First-principles data

crystal; symmetry; method; remark; heat of formation [eV atom⁻¹]
B4NAsSb2; Amm2; DFT-HSE06; doubtful: it includes the strain energy of another functional's geometry; 0.53
W3C; Pnma; DFT-PBEsol; -; 0.09